Simulation summary

[RPBE//rev-vdW-DF2] SiH2I on the Si-terminated (110) surface of Mo3Si precovered with 7.4 Br/nm², slab cell with a surface area of 1.35 nm² (remark: the same calculation in rev-vdW-DF2 missed its lab check on clean surfaces; the layer rearranges into a higher form than its reference, and a lower one may exist; an adsorbed state may be short-lived): change in E_ads with respect to the pristine surface (positive = less strongly bound) = 1.97 eV